Simulation summary

rock-salt MgO with 4 Y for Mg and 2 Mg vacancies in 16 formula units (lowest arrangement found, stress-free, space group C2, pseudocubic axes a ≤ b ≤ c) was studied in DFT (PBEsol) (remark: not checked against measurements; includes local shifts around the defects), where its mean Mg polar displacement ⟨u$_a$⟩ equals 0.000 angstrom, its average Mg polar off-centering along b equals 0.005 angstrom, its polar displacement parallel to c averaged over magnesium sites equals 0.005 angstrom and its P$_{ion}$ (formal charges) equals 0.4 μC cm⁻².